Calculated properties

Crystal & Symmetry & Functional & Volume [Å3/atom] \\
\hline
BaYMnTe4 & P21/m & r²SCAN+rVV10 & 32 \\
Ca4Mg3In & R-3m & r²SCAN & 30 \\